Compound, Symmetry, Case, Method, Remark, Result
a single Mo adatom on bare GaAs(110), -, including any reaction with the surface, rev-vdW-DF2, "the same calculation in r2SCAN+rVV10 missed its lab check; it reacts with the surface, and a lower structure may well be missing", "atomic binding energy to the surface, referenced to the atom in vacuum (positive if bound) 3.42 eV"
gas-phase dissociative ionization e⁻ + SiH2(NHMe2) → SiH2⁺ + HNMe2 + 2 e⁻, -, -, PBE0-D3(BJ)//ωB97X-D3(BJ), not checked against measurements, 0 K thermochemical limit for the reaction 10.44 eV
Si(100)-(2×1) with the dangling bond of every dimer atom saturated by one H, -, "Hf atom (in C3H9HfO3; bonded to 3 O, and to Si of the surface) of the adsorbed product of the step Si-H* + Hf(OMe)4 → Si-Hf(OMe)3* + MeOH, adsorbate coverage of 0.85 per nm²", r2SCAN ΔSCF on r2SCAN+rVV10 geometries, "its lab check passed, but had no case like this; its calibration, in a metal, may not carry over; the product may have lower forms; less sure, as electrons probably drifted into a level that the hole pulls down; less sure for a transition metal in a compound", binding energy E_b of the hafnium 4f7/2 level with respect to the vacuum level of the surface without adsorbates (calibrated to one measured line) 20.85 eV
the reaction Ru(EtCp)(dmpd)* → Ru(cyclo[C(CHCH3)CHCHCHCH])(dmpd)* + H* on Ru(0001) precovered with 1.3 (EtCp) per nm², -, "1.59 nm² cell, dmpd: 2,4-dimethylpentadienyl", optB88-vdW//rev-vdW-DF2, the same calculation in rev-vdW-DF2 missed its lab check on clean surfaces' barriers; any barrier to entering the layer is left out, transition-state energy referenced to the vapour-phase reactant -0.73 eV
"Cd-substituted InAs (F-43m, 3.7% Cd occupancy on the In site, 6.6×10²⁰ cm⁻³)", -, "neutral dopants in a periodic supercell, undoped r2SCAN+rVV10 lattice parameters", r2SCAN, not checked against measurements, average linear lattice strain if the cell were allowed to relax -0.037 %; dopant-induced linear strain normalized to dopant density -0.56 Å³; calculated band gap change due to dopant-induced lattice strain alone 0.006 eV
bilayer of α-In2Se3 (fourfold side down) on α-In2Se3 (fourfold side up) in AcBbA BaAcB stacking, -, "sites labeled bottom to top, uppercase for anions and lowercase for cations", r2SCAN+rVV10, not checked against measurements, VB maximum at 0.30 of the Γ-to-M segment (upper vacuum level set to zero) -6.703 eV; VBM weight on layer 1 from the bottom 50 %; VBM weight on layer 2 from the bottom 50 %; Γ-valley conduction band edge E_c relative to the vacuum level on the upper side -5.767 eV; fraction of the CBM state localized on layer 1 from the bottom 50 %; fraction of the CBM state localized on layer 2 from the bottom 50 %
"(Mg, Zr)-codoped w-Al₀.₇₅Sc₀.₂₅N with Mg on 8.33% and Zr on 8.33% of cation sites", -, "unstressed, disorder represented by a single Al₂₈Sc₁₂Zr₄Mg₄N₄₈ quasirandom cell", PBEsol, the same calculation in r2SCAN+rVV10 missed its lab check, "high-frequency dielectric constant perpendicular to the c axis 5.59; electronic contribution-only relative permittivity ε_∞,33, 3 ∥ c 5.96"
Al(CH₃)* → Al* + CH₃* on Mo(110), -, -, rev-vdW-DF2, this method missed its lab check; the saddle is mainly another motion than the bond's breaking, forward activation barrier from the adsorbed reactant 0.66 eV
monoclinic HfO₂, P2₁/c, "Co at an interstitial site, total spin moment of 2 μB in the +1 charge state and 1 μB in the 0 charge state, with a metastable structure in the 0 charge state", HSE06, -, (0/+) donor level above the valence band 4.75 eV; (0/+) donor level below the conduction band 0.97 eV
transition state of the gas-phase protolysis Si(CH3)3(N(CH3)2) + CH3OH → Si(CH3)2(N(CH3)2)(OCH3) + CH4, -, on the singlet potential energy surface, ωB97X-D3(BJ), -, absolute value of the imaginary frequency 989 1/cm; q_Hirshfeld (first reactant fragment) -0.06 e
WO(OH)Cl₂(a) → WOCl₂(a) + OH(a) on the tungsten (110) surface, -, -, optB88-vdW//rev-vdW-DF2, this method puts whole depositions too far uphill, ΔE_r (each adsorbed species calculated separately) -0.07 eV
amorphous InGaZnO4 of low density (5.24 g/cm³), -, "Zn atom (bonded to 3 O; to 4 O without the defect; 2.72 Å from the defect) at interstitial H (charge -1; as H on metal; nearest metals Zn at 1.8 Å, In at 1.9 Å, Zn at 2.7 Å, Ga at 2.7 Å and In at 2.8 Å)", LAK on r2SCAN geometries, such values missed their lab check; a learned potential made the glass; usually not the lowest form at this charge; includes a lasting rearrangement of the glass, ⁶⁷Zn NMR quadrupolar coupling parameter C_Q 53.2 MHz
gas-phase reaction Ni(Me-amd)2 → Ni(Me-amd) + Me-amd, -, "Me-amd: N,N'-dimethylacetamidinate", optB88-vdW//PBE0-D3(BJ), not checked against measurements, ΔH_rxn at 298 K 373.1 kJ/mol
α-cristobalite SiO₂(101) surface with 4.9 single silanol groups per nm², -, "band of the O-H stretch of weakly hydrogen-bonded OH bonded to Si (the lower in wavenumber of 2 such; one mode per cell) at the reacting site before the step O-HfCl3* + N2H4 → O-HfCl2(NHNH2)* + HCl (earlier: HfCl4 binds at O-H and loses Cl as HCl), 1.6 nm² supercell", rev-vdW-DF2, not checked against measurements, "integrated IR absorption intensity per cell, polarised along the surface normal 120 km/mol"
reaction B(O)H(g) + e⁻ → BO⁺(g) + H(g) + 2e⁻, -, -, B2GP-PLYP-D3(BJ)//ωB97X-D3(BJ), not checked against measurements, 0 K thermochemical limit for the reaction 17.77 eV
gas-phase reaction GaH2(OiPr) → GaH + iPrOH, -, -, transition-state theory on PBE0-D3(BJ), not checked against measurements, log10(k∞/s⁻¹) at 200 °C -11.2; log10(k∞/s⁻¹) at 300 °C -6.9; log10(k∞/s⁻¹) at 400 °C -3.8
polar o-phase of ZrO₂ (Pca2_1) with Si substituting 3.12% of the cations and 3.12% of the O sites left vacant without charge compensation, -, "stress-free boundary conditions, one quasirandom Zr₃₁SiO₆₂ simulation cell, whole-cell polarization switching that swaps polar and spacer layers", r2SCAN+rVV10, -, V_TS per cation 33.74 Å³; calculated electronic band gap (at the transition state) 1.33 eV
Cl₂ on the bare (001) surface of TiSi₂ in the C54 structure, -, "coverage 0.64 per nm², reacted: split into 2 × Cl (on Ti), 1 Cl-Cl bond opened", RPBE, "not checked against measurements; the thin slab distorts; the surface is metastable, as it has a lower form", "reaction energy for chemisorption from the gas, with reaction at the surface (negative = exothermic) -5.09 eV"
hydroxylated MgO(111) substrate with 13.1 × 10¹⁴ bridging OH groups/cm², -, "surface Mg atom (bonded to 5 O, and to O of the adsorbate; 1.1 Å below the adsorbate-free surface's top heavy atom; one of 3 alike) beside the adsorbed product of the step OH* + CF3COOH → O2CCF3* + H2O, adsorbate coverage of 1.09 per nm²", PBEsol ΔSCF on r2SCAN+rVV10 geometries, "its lab check passed, but had no case like this; the product may have lower forms", Mg 2p3/2 binding energy shift relative to the substrate peak 0.40 eV
the gas-phase dissociation CF3OCHF2 → CHF2OCF2 + F, -, parent molecule: difluoromethyl trifluoromethyl ether, r2SCAN-D4//ωB97X-D3(BJ), not checked against measurements, bond dissociation energy (BDE) at 0 K 5.29 eV
reaction (MeCp)* → cyclo[C(CH2)CHCHCHCH]* + H* on Si-terminated PtSi(011) (axes b < a < c), -, -, optB88-vdW//rev-vdW-DF2, "the same calculation in rev-vdW-DF2 missed its lab check; the barrier may be too low, as DFT didn't follow the whole path", forward activation barrier from the adsorbed reactant 0.80 eV
NiSi₂, Fm-3m, -, r2SCAN, not checked against measurements, bulk Sharvin conductance per unit area in the [110] direction at 300 K 0.551 ×10¹⁵ S/m²
hydroxylated anatase TiO₂(001) surface (4.7 terminal OH/nm²), -, "O atom (in ClMoO2; bonded to Mo; accepting an H bond from O) of the adsorbed product of the step O-H* + MoO2Cl2 → O-MoO2Cl* + HCl, adsorbate coverage of 0.78 per nm²", r2SCAN on r2SCAN+rVV10 geometries, the real surface's full reconstruction is left out; the product may have lower forms, "O Bader charge (ground state) -0.79 e; net Bader charge of the core-ionized oxygen atom, core-hole charge included -0.52 e; core-hole-induced increase in the adsorbate's Bader electron count (overestimates CT) 0.37"
bare TiN(100) surface, -, "full inhibitor layer of ethanol (bound by EtOH → C2H5O* + ½ H2), inhibitor coverage 6.7 nm⁻² (molecules), 1.78 nm² cell", r2SCAN+rVV10, -, widest opening diameter with the most weakly bound molecule removed 2.6 angstrom; θ_vdW 0.98; maximum pinhole diameter 0.5 angstrom; mean height of the topmost atoms of the molecules above the surface 4.9 angstrom
cubic TiSrO₃, Pm-3m, Cu incorporated on the Ti sublattice, r2SCAN with HSE06 band edges, a further charge may be stable; this method missed its lab check, highest stable charge state -1 e; lower end of the stable charge-state range -3 e
wurtzite AlN with Zn on 16.7% of the cation sites and Si on 16.7% of the cation sites, -, "(0001) film at +2% biaxial strain, one quasi-random Al32Zn8Si8N48 cell", r2SCAN+rVV10, -, effective coordination number (ECN) of Al 3.9; average length of bonds to Al 1.900 angstrom; effective coordination number (ECN) of Zn 3.8; average length of bonds to Zn 2.029 angstrom; effective coordination number (ECN) of Si 3.9; average length of bonds to Si 1.780 angstrom
the gas-phase reaction [Sc(tBu)3]2 → 2 Sc(tBu)3, -, -, r2SCAN-D4//PBE0-D3(BJ), "not checked against measurements; the functionals disagree widely; a species has a lower, rearranged form", enthalpy of dissociation at 298 K 85.7 kJ/mol
Ir, Fm-3m, "free-standing 0.68 nm thick (110) film, 5 atomic layers, with 9.5 F atoms/nm² adsorbed in an ordered layer on the top face", r2SCAN, "magnetic here, unlike the bulk, perhaps spuriously", z(F) − z(highest film atom) 1.69 angstrom; closest contact distance from adsorbed fluorine to any iridium atom 1.90 angstrom
polar orthorhombic (Pca21) Hf0.5Zr0.5O2 with Ti on 6.25% of the cation sites, -, "(001) film at +1% biaxial strain, one quasi-random Hf15Zr15Ti2O64 cell, single domain, axis 1 the long one and 3 along the polarization as counted from fluorite", r2SCAN, not checked against measurements, stiffness coefficient C44 84 GPa; stiffness coefficient C55 63 GPa; stiffness coefficient C66 107 GPa
La/Na-substituted SrTiO₃ in the perovskite structure (1 Sr-site La and 1 Sr-site Na per 8 f.u.), -, "zero-stress geometry in C2, lowest-energy atomic arrangement found, axes chosen so that a_pc ≤ b_pc ≤ c_pc", PBEsol, "not checked against measurements; functionals disagree on whether it's polar; the cell is polar, so this may be a frozen ferroelectric's response; omits the quantum motion that keeps real SrTiO3 non-polar; includes local shifts around the defects", ionic polarization P_ion (nominal charges) 9.8 μC/cm2
gaseous MoCpMe2, -, name: (cyclopentadienyl)dimethylmolybdenum, binary-encounter-Bethe (BEB) theory on Hartree-Fock orbitals with an ωB97M-V threshold, not checked against measurements; Hartree-Fock's electronic state may differ from DFT's; a ground state's spin is unsure, total ionization cross section at an incident electron energy of 50 eV 21.0 Å²; total ionization cross section at an incident electron energy of 70 eV 22.0 Å²; total ionization cross section at an incident electron energy of 100 eV 21.3 Å²; total ionization cross section at an incident electron energy of 200 eV 16.8 Å²; total ionization cross section at an incident electron energy of 500 eV 9.84 Å²; total ionization cross section at an incident electron energy of 1000 eV 5.96 Å²
a shorted capacitor of wurtzite Al0.67Sc0.33N (0001) between N-ended TaN(111) electrodes, -, "8 cation planes thick, ordered alloy with zigzag chains of the rarer cation, rock-salt TaN strained to fit the film, abrupt single-domain model, planes counted from the interface that the polarization points away from", r2SCAN+rVV10, not checked against measurements; the electrode is strained by up to 5.4%; an electrode reconstructed, Fermi-level density of states of cation layer 1 0.0078 per eV per cation; Fermi-level density of states of cation layer 2 0.00062 per eV per cation; Fermi-level density of states of cation layer 3 5.9e-05 per eV per cation; Fermi-level density of states of cation layer 4 8.9e-06 per eV per cation; Fermi-level density of states of cation layer 5 3.4e-05 per eV per cation; Fermi-level density of states of cation layer 6 0.00019 per eV per cation